First-principles data

When an In atom (bonded to 5 O; to 6 O without the defect; 2.55 Å from the defect) at an O vacancy holding one H (charge -1; as H on metal; the missing O was bonded to 2 In, 1 Ga and 1 Zn; nearest metals Zn at 1.8 Å, Ga at 1.9 Å, In at 2.0 Å, In at 2.6 Å and In at 3.8 Å) in amorphous InGaZnO₄ with a low mass density of 5.24 g cm⁻³ is calculated with HSE06 on r2SCAN geometries (remark: such values missed their lab check, which had only other elements; a learned potential made the glass; it may ionize in a larger cell; metals trap two of the electrons, and in HSE06 such forms are almost never as stable as charge +1), the QCC C_Q for In-115 is -255 MHz.